Computed values

zirconium titanium molybdenum silicide ZrTiMo2Si4 (#25), +1% uniaxial strain along [001] / r2SCAN / distance from Mo to its farthest first-shell neighbor 2.593 Å / mean strain normal to the load axis -0.267 %